First-principles data

We ran GGA-PBE on Ti₂CN (R3̄m, no. 166) and found that its N(E) within ~0.2 eV of E_F is 0.336 states/eV per atom and its avg. Fermi velocity v_F is 5.920 10⁵ m/s.